Formula & Symmetry & Theory & Remark & Energy relative to the composition-weighted average of BaSrAl4O8 and BaSrGa4O8 in their P-31m forms [meV per atom] \\
\hline
BaSrAl2Ga2O8 & P-3, #147 & HSE & doubtful: it includes the strain energy of another functional's geometry & 0.148 \\